| Compound | Space group | Method | Result |
|---|---|---|---|
| Fr2HgF6 | Fm-3m | r2SCAN | magnitude of the Hg spin magnetic moment with spin-orbit coupling 0.57 μB; magnitude of the F spin magnetic moment with spin-orbit coupling 0.23 μB |
| monoclinic Fe2OF3 | Cm | r²SCAN+U | VB1–VB2 splitting in the spin channel of the VBM 1.19 eV; magnitude of the VBM offset between spin channels 0.12 eV |